Calculated properties

Formula	Space group	System	Method	Remark	Result
KMgAs	P4/nmm	Cu substituting for Mg, 1 in 8	DFT-PBE	doubtful	net spin magnetisation per cell 0.332 Bohr magnetons; max. atomic spin moment ms 0.050 Bohr magnetons
MgCd2ZnO4	P3m1	In substituting for Cd (site 1 of 2), 1 in 8	PET-OMat-S (machine-learned potential)	-	energy of substitution -0.68 eV
BiSbTe3	-	point defect Bi_Sb× in a sheet, 20-atom cell	PBE+D3(BJ)	-	ionization energy 5.24 eV
D019 NbCo3	-	point defect W_Nb, 1 in 6	DFT-PBE	doubtful: the average over energy may be far from the value at the Fermi level itself, and can even change the other way	DOS within ~0.4 eV of EF 1.093 states/eV per atom
ordered PbSe0.2Te0.8	R-3m	point defect Al_Pb (site 1 of 3), 20% Al	DFT-PBEsol	-	theoretical gap between the highest occupied and lowest unoccupied levels 0.000 eV
zirconium digermanide (ZrGe2)	Cmcm	(001) surface plane, 5.7 Å film	DFT-PBE	-	vacuum work function 3.91 eV
PbMnCl2I2	P2/m	-	PBE+D3(BJ)	-	bulk modulus 18 GPa
MnCo2ZnF8	Pm	-	LDA+U	doubtful: the cell isn't fully relaxed	theoretical electronic band gap 0.00 eV